| Formula | Symmetry | Method | Result |
|---|---|---|---|
| NiCuGa4 | P4/mmm | r2SCAN | average volume per atom 15 Å3/atom |
| BaSiI | I-4 | r2SCAN | magnetization M 0.0 Bohr magnetons per atom |